Simulation summary

PBE predicts that the Ta2NbC3(001) surface (space group I4/mmm, No. 139) (6.7 Å thick film) has a ⟨dNN⟩ of 2.167 Å, a z_max − z_min of the slab's atomic positions of 4.668 Å and a shortest nearest-neighbor distance of 2.089 Å.
PBEsol predicts that the Fe5PtNi4(110) surface (space group P4/mmm, No. 123) (7.2 Å thick film) has a ⟨dNN⟩ of 2.436 Å, a z_max − z_min of the slab's atomic positions of 5.780 Å and a shortest nearest-neighbor distance of 2.386 Å.
PBE predicts that the BeZnSe2(110) surface (space group I-42d, No. 122) (5.8 Å thick film) has a ⟨dNN⟩ of 2.245 Å, a z_max − z_min of the slab's atomic positions of 4.370 Å and a shortest nearest-neighbor distance of 2.159 Å.
PBEsol gives the FePd(11-20) surface (space group R-3m, No. 166) (5.4 Å thick film) a ⟨dNN⟩ of 2.488 Å, a z_max − z_min of the slab's atomic positions of 4.030 Å and a shortest nearest-neighbor distance of 2.409 Å.
PBEsol predicts that the TiPd2Zn(110) surface (space group P4/mmm, No. 123) (4.6 Å thick film) has a ⟨dNN⟩ of 2.564 Å, a z_max − z_min of the slab's atomic positions of 2.684 Å and a shortest nearest-neighbor distance of 2.529 Å.
r2SCAN gives the (11-20) surface of GaAl3As3Bi (space group R3m) (10.3 Å film) a ⟨dNN⟩ of 2.479 Å, a z_max − z_min of the slab's atomic positions of 9.618 Å and a shortest nearest-neighbor distance of 2.415 Å.
PBE gives the YLuAsBi(11-20) surface (space group R3m, No. 160) (4.2 Å thick film) a ⟨dNN⟩ of 2.791 Å, a z_max − z_min of the slab's atomic positions of 3.103 Å and a shortest nearest-neighbor distance of 2.697 Å.
PBE predicts that the (11-20) surface of ZnSnN2 (space group R3m) (10.2 Å film) has a ⟨dNN⟩ of 2.016 Å, a z_max − z_min of the slab's atomic positions of 8.679 Å and a shortest nearest-neighbor distance of 1.938 Å.
PBEsol predicts that a film, in (110) orientation, of ZrSi2 (approximately 7 Å thick, with Ti on the outermost Zr sites) has a ⟨dNN⟩ of 2.485 Å, a vertical height h between the lowest and highest atoms of 5.671 Å and a distance from a substituent to the closest unsubstituted atom of the slab of 2.492 Å.
PBE gives the K2PbSiTe4(010) surface (space group C2/m, No. 12) (8.4 Å thick film) a ⟨dNN⟩ of 2.883 Å, a z_max − z_min of the slab's atomic positions of 8.814 Å and a shortest nearest-neighbor distance of 2.529 Å.
PBEsol predicts that the Pt2GeSi(010) surface (space group Pmc21, No. 26) (12.0 Å thick film) has a ⟨dNN⟩ of 2.405 Å, a z_max − z_min of the slab's atomic positions of 10.54 Å and a shortest nearest-neighbor distance of 2.328 Å.
PBEsol predicts that the Al3Ni2(10-11) surface (space group R-3m, No. 166) (9.5 Å thick film) has a ⟨dNN⟩ of 2.386 Å, a z_max − z_min of the slab's atomic positions of 8.296 Å and a shortest nearest-neighbor distance of 2.314 Å.